Calculated properties

Crystal; Symmetry; Case; Theory; Remark; Defect formation energy [eV]
Sc₄In₃N₇; C2/m, No. 12; neutral vacant indium site (Va(In)) (site 2 of 2), 42-site supercell, all Δμ = 0 relative to the elemental phases; PET-OMat-S+D3(BJ) (machine-learned potential); -; 4.03
Hf₄CN₃; Pm3̄m, No. 221; neutral carbon antisite on the nitrogen site (C(N)), 32-site supercell, all Δμ = 0 relative to the elemental phases; DFT (r2SCAN); -; 1.41
molybdenite (molybdenum(IV) sulfide); P6₃/mmc, No. 194; neutral sulfur antisite on the molybdenum site (S(Mo)), (0001) biaxial strain ε = +1%, 24-atom cell, Mo-rich limit; DFT (LDA); doubtful: it includes the strain energy of another functional's geometry; 7.34
trinickel tetrasulfide (Ni₃S₄); Fd3̄m, No. 227; neutral vacant sulfur site (Va(S)), 28-atom simulation cell, S-rich chemical potentials; SCAN; doubtful: it includes the strain energy of another functional's geometry; 1.54